Calculated properties

crystal  space group  theory  remark  heat of formation [eV/atom]
PtNiTe4  P2/m  OFR2  doubtful: it includes the strain energy of another functional's geometry  -0.33
BaCdCu2O4  Cmmm  MACE-MPA-0 (machine-learned potential)  -  -1.23
Be4TeO3  P-43m  GGA-PBEsol  -  -1.49
Cd2HgZn2S5  R3m  r²SCAN  -  -0.74